Computed values

IrRu [Pm-3m, No. 221]; PBEsol; E_f: 0.65 eV atom⁻¹
TiSi3O8 [Cmmm, No. 65]; r²SCAN; bulk modulus K: 288 GPa
Al2PN [P4/mmm, No. 123]; optB88-vdW; volume: 12.7 A^3/atom
RhNiAl2 [Fm-3m, No. 225]; RPA@r2SCAN; E_f: -0.79 eV atom⁻¹
TaNb2 [Fd-3m]; PET-OMAD-S (machine-learned potential); volume: 18.1 A^3/atom
Cs3TaTe2Po2 [Fmm2, No. 42]; optB88-vdW; lowest zone-center optical phonon frequency (negative if imaginary): 22.18 cm⁻¹
CaAl2As2 [R-3m, No. 166]; r²SCAN; m_h* (harmonic average over directions): 0.196 m_0
CaHOF [R3m, No. 160], +1.6% biaxial strain in the (0001) plane, other dimensions held; r2SCAN+D4; calculated VBM–CBM gap: 5.36 eV
HfTiCN [Pmma, No. 51]; HSE06; calculated VBM–CBM gap: 0.00 eV
TeAt [P-1, No. 2]; BEEF-vdW (remark: doubtful: it relaxed to a cell whose proportions differ from the given one's by over 8%); volume: 54.3 A^3/atom
NiCu2Pt [P4/mmm]; HSE06; calculated VBM–CBM gap: 0.00 eV
AgCu3Ga2 [P3m1]; SCAN; calculated VBM–CBM gap: 0.00 eV
Co3PtN [Pm-3m], +2% biaxial strain in the (001) plane; PBEsol+DMFT; largest screened d-shell local moment in the paramagnetic phase: 0.995 μB; largest unscreened (instantaneous) d-shell local moment: 1.682 μB; quasiparticle mass renormalisation: 2.604
SnSTe [P63mc]; rVV10; density of states within about 0.2 eV of the Fermi energy: 0.402 states/eV per atom
Na2ZnSnTe4 [I-4, No. 82]; AM05+U; calculated VBM–CBM gap: 1.31 eV
AgSc2AsSe2 [I-4m2, No. 119]; optB86b-vdW; calculated E_g (direct): 1.477 eV
SrCaNCl [P-3m1, No. 164]; PBEsol; elastic constant C33: 109.8 GPa; elastic constant C44: 28.93 GPa; Poisson's ratio (Voigt–Reuss–Hill average): 0.251; longitudinal sound velocity v_l (polycrystalline): 5.374 km s⁻¹; transverse sound velocity v_t of the polycrystalline aggregate: 3.099 km s⁻¹; elastic-constant Debye temperature T_D: 375.1 K
SiGe3 [R3m, No. 160], +1.5% biaxial strain in the (0001) plane; r²SCAN; perpendicular strain ε_⊥ along the (0001) normal: -0.489 %
CdHgZn2Se4 [P-42m]; PBEsol; volume: 25.2 A^3/atom
Mg2Zn4S2Te3Se [C2, No. 5]; optB88-vdW; electron effective mass m*: 0.13 m_0
CsInCl3 [R-3, No. 148]; r²SCAN; density: 3.524 g/cm^3; average nearest-neighbor distance ⟨d_NN⟩: 2.806 angstrom; cell length a: 7.858 angstrom; c-axis lattice parameter: 18.72 angstrom; mean Cs–neighbor distance (6 nearest neighbors): 3.735 angstrom
Al4AsSb3 [P3m1]; PET-OMAD-S (machine-learned potential); E_f: -0.17 eV atom⁻¹
LiCdSeI [R3m, No. 160]; LDA; electron effective mass m*: 0.13 m_0
Ga2Al3As5 [Imm2, No. 44]; LDA; E_f: -0.40 eV atom⁻¹
CsRbNa2ZrTiO6 [Amm2]; r²SCAN; mean Zr–neighbor distance (5 nearest neighbors): 2.049 angstrom
MgZnSSe [P63mc, No. 186]; PBEsol; E_f: -1.04 eV atom⁻¹
SrCd2O3 [Immm, No. 71]; r²SCAN; calculated VBM–CBM gap: 0.53 eV
CdZn2Se3 [P3m1, No. 156]; GW (G₀W₀@r2SCAN); calculated VBM–CBM gap: 1.96 eV
Hg5Cu [P4/mmm, No. 123]; r²SCAN (remark: doubtful; without LO-TO splitting); ω_max(Γ): 121 cm⁻¹
CdZn3S3Se [R3m], +4.5% shear strain between [0001] and [11-20]; r²SCAN (remark: without LO-TO splitting); ω_max(Γ): 338 cm⁻¹
ZrPtCuSn [F-43m, No. 216]; MACE-MPA-0 (machine-learned potential); volume: 17.8 A^3/atom
Nb2Au3 [Fmmm, No. 69]; PET-OMAD-S (machine-learned potential); volume: 16.9 A^3/atom